formula, space group, case, functional, remark, result
bond scission in adsorbed AlH(N(CH3)3) yielding the adsorbates AlH and N(CH3)3 on the Co(0001) facet, -, -, harmonic transition-state theory on optB88-vdW//rev-vdW-DF2, the same calculation in rev-vdW-DF2 missed its lab check on barriers, log10(kf/s⁻¹) at 200 °C 6.0; log10(kf/s⁻¹) at 300 °C 7.3; log10(kf/s⁻¹) at 400 °C 8.2; base-10 logarithm of the per-site reverse rate constant in s⁻¹ at 300 °C and unit coverages 8.9
amorphous In-Ga-Zn oxide (In:Ga:Zn = 5:1:3), -, "Zn atom (bonded to 3 O and 1 H; to 4 O without the defect; 1.65 Å from the defect) at an O vacancy holding one H (charge -1; as H on metal; the missing O was bonded to 1 Ga and 2 Zn; nearest metals Zn at 2.0 Å, Zn at 2.0 Å, Ga at 2.1 Å, In at 2.6 Å and Ga at 3.3 Å)", HSE06 on r2SCAN geometries, "such values missed their lab check; a learned potential made the glass; metals trap two of the electrons, and in HSE06 such forms are almost never as stable as charge +1", ⁶⁷Zn NQCC (C_Q) 19.6 MHz
SiHF2(ads) → SiHF(ads) + F(ads) on Si-terminated NbSi2(10-12), -, -, optB88-vdW//rev-vdW-DF2, the same calculation in rev-vdW-DF2 missed its lab check, "intrinsic activation energy of the surface step, from the adsorbed reactant 0.40 eV"
"vacancy-compensated Ga-doped Hf0.75Zr0.25O2 (monoclinic, P21/c) with 6.25% Ga on cation sites and 1.56% vacancies on O sites", -, "stress-free, one quasi-random Hf23Zr7Ga2O63 cell", r2SCAN+rVV10, -, ECN of O 3.4; average bond length lav of O 2.117 Å
substitutional Te on the Se site in freestanding 1T-ZrSe2 monolayer, -, -, rev-vdW-DF2, not checked against measurements, formation energy in the 0 charge state from solid Te and solid Se 0.77 eV
Ru, P63/mmc, "step along [-12-10] on the (10-10) surface, unreconstructed, terrace ending in a close pair of planes, one layer high, from the vicinal (40-41) surface with terraces 16.9 Å wide, second lowest-energy edge termination in PBEsol, whose least coordinated atom is Ru with 6 neighbours", r2SCAN+rVV10 on rescaled PBEsol geometries, "this method missed its lab check; run without spin, though a magnetic state lies lower", energy to form one repeat length of step edge 739 meV; step energy per unit length 273.6 meV/Å
low-cristobalite SiO2(101) with 4.9 single silanol groups per square nanometre, -, "reaction O-Zr(NMe2)3* + H → O-Zr(NMe2)2* + HNMe2 (ligand's removal by a hydrogen atom; following O-H* + Zr(NMe2)4 → O-Zr(NMe2)3* + HNMe2; the grafted Zr is bonded to one O and one OH of the surface), 1.63 nm² cell", r2SCAN+rVV10, other bonds change too, "ZPE correction to the reaction energy, separated reactants → separated products 0.31 eV"
pair of neutral Cr and Nb atoms in vacuum, -, "lowest electronic state found, relative to the separate atoms", scalar-relativistic CCSD(T), not checked against measurements, interaction energy ΔE_int at 0.35 Å 4470.1 eV; interaction energy ΔE_int at 0.4 Å 3101.7 eV; interaction energy ΔE_int at 0.45 Å 2228.1 eV; interaction energy ΔE_int at 0.5 Å 1633.1 eV; interaction energy ΔE_int at 0.6 Å 921.8 eV; interaction energy ΔE_int at 0.7 Å 526.5 eV
otherwise clean Si(111)-2x2 adatom structure, -, "reaction Cl* + H* → HCl(g) (recombinative desorption) at an adatom and the nearest rest atom (Si-Cl and Ge-H), 1.54 nm² cell", r2SCAN+rVV10, -, zero-point energy correction to the activation energy -0.11 eV; zero-point energy correction to the reaction energy to the separated products -0.08 eV
H at the Mo(110)/Si-terminated 3C-SiC(111) coincidence interface, -, "one solute atom per 0.84 nm², matched at 6:5 surface cells, rotated by 19.5°, SiC strained by 2.3% and 0.2%", r²SCAN, "this method missed its lab check; an idealized interface, with no sites tried inside the SiC", "ΔW_sep per solute atom (Rice-Wang), solute on the Mo fracture surface, negative for embrittlement -0.75 eV; Δ(2γ_int), solute on the Mo fracture surface -0.14 J/m^2"
wurtzite GaN with 8.33% Lu on the cation sublattice, -, "(0001) film at +1% biaxial strain, one quasi-random Ga44Lu4N48 cell, uniform polarization reversal through the layered hexagonal structure", LDA, the same calculation in r2SCAN+rVV10 missed its lab check; real films switch at far lower fields, "forward-switching intrinsic Ec, from the steepest gradient of the energy–polarization path 37.8 MV/cm; backward intrinsic coercive field (maximum-slope estimate from the switching path) 37.9 MV/cm"
a-InGaZnO4 (cooled at 3 K/ps) with interstitial H, -, "charge +1, as a hydroxyl whose O is bonded to Zn at 1.94 Å, In at 2.11 Å, with the next O 1.7 Å from H", r²SCAN, a learned potential made the glass; this method's wavenumbers just missed their lab check, "ω(O-H), harmonic stretch 3201 cm^-1; length of the O–H bond 0.990 Å; H Bader charge 0.63 e"
gaseous FeF2(CO)2, -, name: dicarbonyldifluoroiron, ωB97M-V without VV10//ωB97X-D3(BJ), -, electric dipole moment 3.61 D
HCOO(ads) on Pt(111), -, 1.29 nm² cell, r2SCAN+rVV10//rev-vdW-DF2, "at best metastable in rev-vdW-DF2; a forced packing, past saturation; may include the slab's own magnetism", "average formation energy ΔE_form per adsorbed species at 10.9 adsorbates/nm², with gaseous H2O, CH4 and H2 as references 2.78 eV"
unsupported 6-cation-layer Hf0.5Zr0.5O2 (010) slab cleaved from the centrosymmetric orthorhombic Pbcn phase, -, "indexed on a 4.9 × 5.7 × 5.2 Å cell, Hf and Zr in alternate planes, with 1 H2O taken up on each face per 26 Å² cell", r2SCAN+rVV10, not checked against measurements; it may have no barrier to the lower form; sensitive to the arrangement of H; only metastable, average bond length of OH bonded to 2 cations on the surface with the lower vacuum level 2.13 Å; average net Bader charge of OH with 2 cation neighbors at the lower-vacuum-level surface -0.68 e
free-standing rock-salt (Fm-3m) MgO(100) slab with 8 cation layers, -, "2×2 cell, with 1 H2O taken up on each face per 35 Å² cell", r2SCAN+rVV10, not checked against measurements; sensitive to the arrangement of H, absolute difference in E_vac between the top and bottom surfaces 0.00 eV; shift in bulk-based ionization potential from the bare-slab value (averaged over both surfaces) 0.09 eV
gaseous SiFBr2I, -, name: dibromofluoroiodosilane, CCSD(T)//ωB97X-D3(BJ), not checked against measurements, AEA 1.25 eV; vertical detachment energy of the anion 2.66 eV
appearance of H⁺ from gaseous TiH2 under electron impact (co-products: TiH + 2 e⁻), -, -, CCSD(T)//ωB97X-D3(BJ), not checked against measurements, thermodynamic threshold energy at 0 K 16.39 eV
gas-phase dissociative ionization e⁻ + ZnCl(hmds) → Zn(hmds) + Cl⁺ + 2 e⁻, -, hmds: bis(trimethylsilyl)amido, ωB97M-V//ωB97X-D3(BJ), not checked against measurements, thermodynamic threshold energy at 0 K 17.63 eV
cleavage of the Si–O bond by HF in water for the Si(OSiH3)(OH)F-OSiH3 cluster model of SiO2, -, "3 further explicit waters, etchant at 1 mol/L, associative path", ωB97M-V/SMD//B3LYP-D4, this method missed its lab check; the change with temperature is unreliable, ΔG‡ at 80 °C (maximum rise in G from the reactants or any prior minimum) 55.7 kJ mol⁻¹; lg(k/s⁻¹) per bond from Eyring theory at 80 °C and c(etchant) = 1 mol/L 4.6
amorphous Ga-Zn oxide (Ga:Zn = 5:1), -, "O atom (bonded to 3 Ga at 1.84 to 2.03 Å), defect-free, quenched sample 1", HSE06 on r2SCAN geometries, such values missed their lab check; a learned potential made the glass, ¹⁷O C_Q 5.51 MHz
amorphous In-Ga-O with In:Ga = 1:1, -, "108 O atoms, defect-free, quenched sample 3", r²SCAN, not checked against measurements; a learned potential made the glass, "mean O 1s core-level binding-energy shift in the initial-state approximation for the 4 sites coordinated by 1 In and 3 Ga, referenced to the mean of all O sites 0.23 eV"
"Pca2₁ Hf0.5Zr0.5O2 with 6.25% La on cation sites, compensated by vacancies on 1.56% of O sites", -, "stress-free, one quasi-random Hf15Zr15La2O63 cell, single domain, axis 1 the long one and 3 along the polarization as counted from fluorite", HSE, not checked against measurements, "piezoelectric tensor component d33 -1.7 pm/V; piezoelectric tensor component d31 -4.5 pm/V; piezoelectric tensor component d32 -2.4 pm/V; piezoelectric tensor component d15 -5.8 pm/V; piezoelectric tensor component d24 5.9 pm/V; effective piezoelectric coefficient d33,f of a clamped film along c -3.69 pm/V"
Ga, Cmcm, -, LAK, not checked against measurements; the lattice has imaginary phonons at 295 K in one or more functionals, "ballistic conductance per unit area across the (111) plane 1.05 ×10¹⁵ S/m²; ballistic conductance per area, mean over all planes 1.02 ×10¹⁵ S/m²"
clean (111) surface of bixbyite Y2O3, -, "top Y atom (originally bonded to 5 O) carrying 3 Cl (the surface has 3 H on its O atoms), 1.94 nm² cell", r2SCAN+rVV10, a state may be metastable, QTAIM charge of the Y atom 2.14 e; summed ligand Bader charge -2.39 e; outward displacement of the Y atom 0.09 Å; minimum bond length of the Y atom to the surface 2.07 Å; remaining back-bond count of the Y atom to the surface 3
single Ni adatom on free-standing pristine monolayer 1H-WSe2 under 6% biaxial tensile strain, -, where it lands, r2SCAN+rVV10, this method missed its lab check, normal distance to the central plane of the 2D layer 0.77 Å
B-Nb2O5, -, Sc incorporated on the Nb sublattice (ScNb), HSE, a charge may not be stable, luminescence band width at 300 K for capture of an electron by the defect with charge -1 0.79 eV
wurtzite GaN, P63mc, "Si on Ga's site next to a vacancy of N, net spin 1 μB at charge +3 and 0 μB at charge +2, in a metastable form at charge +2", HISS, one charge is never the lowest (negative U); the pair isn't bound at some charges; such values missed their lab check, "vertical emission energy for radiative capture of an electron by the defect in charge state +3 2.07 eV; vertical excitation energy from the VBM to the defect level, initial charge state +3 1.99 eV"
gas-phase reaction Mo(SiMe3)F5 → MoF5 + SiMe3, -, -, PBE0-D3(BJ), -, "Mo-Si internuclear distance to the outgoing ligand in the undissociated reactant 2.617 Å; summed Wiberg-Mayer bond order to the departing ligand 0.65; k_rel (relaxed force constant) of the bond undergoing dissociation 117 N/m; Σq_Bader over the atoms of the leaving ligand, reactant state 0.58 e; electronic dissociation energy to frozen fragments 217 kJ mol⁻¹"
iodine transfer from adsorbed MoOI3 to the Si-terminated (10-11) surface of hexagonal MoSi2 to form adsorbed MoOI2, -, -, harmonic transition-state theory on rev-vdW-DF2, this method missed its lab check on barriers; the surface itself rearranges, log10(kf/s⁻¹) at 200 °C 12.2; log10(kf/s⁻¹) at 300 °C 12.3; log10(kf/s⁻¹) at 400 °C 12.3; base-10 logarithm of the per-site reverse rate constant in s⁻¹ at 300 °C and unit coverages 4.9
"fluorinated α-Al2O3(0001), with 15.3 F per nm²", -, "reaction AlCl2* + F* → Al vacancy + AlFCl2(g) at a top Al atom (originally bonded to 3 O and 3 F), 1.37 nm² cell", ωB97M-V//r2SCAN+rVV10, not checked against measurements; a state may be metastable, E_des of the etch product 2.78 eV
zinc-blende ZnS, F-43m, "Sn on Zn's site, net spin 1 μB at charge +1 and 0 μB at charge 0", HISS, this method missed its lab check, (0/1+) level relative to the valence band maximum 2.16 eV; (0/1+) level's depth below the conduction band minimum 1.76 eV